At the r²SCAN level, Pd8Sb2Te (C2/m) shows a D(EF) of 0.38 per eV per atom.
According to r²SCAN, the Pd-Cu-Al compound PdCuAl2 (Fm-3m) has a D(EF) of 0.20 per eV per atom.
At the r²SCAN level, Y2Bi2O7 (Fd-3m) shows a D(EF) of 0.55 per eV per atom.
At the r²SCAN level, the La-Pt-Ga compound La3Pt2Ga9 (Immm) shows a D(EF) of 0.34 per eV per atom.
According to r²SCAN, the Mg-In-Al compound Mg6In5Al (Immm) has a D(EF) of 0.35 per eV per atom.
At the r²SCAN level, the La-Pt compound LaPt2 (P6/mmm) shows a D(EF) of 1.06 per eV per atom.
According to r²SCAN, the Zr-Pt compound Zr2Pt (Pnma) has a D(EF) of 0.77 per eV per atom.
At the r²SCAN level, the Ta-Ni-Pt compound TaNi7Pt4 (P-1) shows a D(EF) of 0.84 per eV per atom.
According to r2SCAN+U, calcium nickel ruthenium oxide (Ca2NiRuO6) (C2/m) has a D(EF) of 0.47 per eV per atom.
At the r²SCAN level, SrPdAgSb2 (P4/nmm) shows a D(EF) of 0.33 per eV per atom.
According to r2SCAN+rVV10, gold vanadium telluride (AuVTe4) (P21/c) has a D(EF) of 0.34 per eV per atom.
At the r²SCAN level, the Mg-Zn compound Mg2Zn17 (R-3m) shows a D(EF) of 0.26 per eV per atom.
According to r²SCAN, TaRuRhIr (Pmmm) has a D(EF) of 0.70 per eV per atom.
According to r²SCAN, the Mo-Cr-Rh compound Mo3CrRh4 (I4/mmm) has a D(EF) of 0.51 per eV per atom.
At the r²SCAN level, the Ti-Ta-Nb compound TiTa8Nb2 (C2/m) shows a D(EF) of 1.35 per eV per atom.
According to r²SCAN, the Tl-Bi compound Tl8Bi (I4/mmm) has a D(EF) of 0.44 per eV per atom.
At the r²SCAN level, the La-Ag-Ga compound LaAg3Ga2 (Cmmm) shows a D(EF) of 0.39 per eV per atom.
At the r²SCAN level, the La-Zn-Ga compound LaZnGa4 (P6/mmm) shows a D(EF) of 0.32 per eV per atom.
According to r²SCAN, Ca2Au5Zn12 (R-3m) has a D(EF) of 0.29 per eV per atom.
At the r²SCAN level, the La-Co-Al compound LaCoAl11 (C2/m) shows a D(EF) of 0.41 per eV per atom.
At the r²SCAN level, the La-In compound La2In (P-6m2) shows a D(EF) of 0.75 per eV per atom.
At the r²SCAN level, the Sr-Cu-Ga compound Sr3Cu4Ga4 (I-43m) shows a D(EF) of 0.56 per eV per atom.
According to r²SCAN, the Rh-Ga compound Rh2Ga3 (I4/mmm) has a D(EF) of 0.59 per eV per atom.
At the r²SCAN level, the Sr-Sc-Ag compound SrScAg2 (P4/mmm) shows a D(EF) of 0.90 per eV per atom.